We ran r2SCAN on CoRaO2 in Cmcm, orthorhombic and found that its rigidity modulus is 29 GPa and its elastic modulus is 78 GPa.

We ran r2SCAN+rVV10 on La10Te19 in P4_2/n, tetragonal and found that its rigidity modulus is 30 GPa and its elastic modulus is 77 GPa.

We ran r2SCAN on Tl2Sr in P6_3/mmc, hexagonal and found that its rigidity modulus is 21 GPa and its elastic modulus is 52 GPa.

When OsPd8Se15 in R3, rhombohedral is calculated with r2SCAN+rVV10, the rigidity modulus is 12 GPa and the elastic modulus is 36 GPa.

When CoGa8Sn7F40 in C2 is calculated with r2SCAN, the rigidity modulus is 19 GPa and the elastic modulus is 45 GPa.

When Mn6FeCo5 in Immm is calculated with r2SCAN, the rigidity modulus is 105 GPa and the elastic modulus is 261 GPa.

We ran r2SCAN on GaSc in Pm-3m, cubic and found that its rigidity modulus is 36 GPa and its elastic modulus is 94 GPa.

When ordered GeTe0.25Se0.75 in R3m, rhombohedral is calculated with r2SCAN+rVV10, the rigidity modulus is 24 GPa and the elastic modulus is 58 GPa.

We ran r2SCAN on Ni3AuSi6 in R-3m and found that its rigidity modulus is 66 GPa and its elastic modulus is 175 GPa.

When AlZn2Ti2 in P4/m, tetragonal is calculated with r2SCAN, the rigidity modulus is 59 GPa and the elastic modulus is 151 GPa.

We ran r2SCAN on Sn2K2Se5 in C2/c, monoclinic and found that its rigidity modulus is 12 GPa and its elastic modulus is 30 GPa.

When In2ZnAg2S5 in Cm, monoclinic is calculated with r2SCAN, the rigidity modulus is 18 GPa and the elastic modulus is 50 GPa.

We ran r2SCAN on Zr4YN5 in C2/m, monoclinic and found that its rigidity modulus is 155 GPa and its elastic modulus is 384 GPa.

We ran r2SCAN on Bi2Ga4O9 in P21212 and found that its rigidity modulus is 57 GPa and its elastic modulus is 144 GPa.

When Ag3NbTe2Se2 in Cmm2 is calculated with r2SCAN+rVV10, the rigidity modulus is 11 GPa and the elastic modulus is 29 GPa.

When Er2PCl2 in P-3m1, trigonal is calculated with r2SCAN+D4, the rigidity modulus is 20 GPa and the elastic modulus is 50 GPa.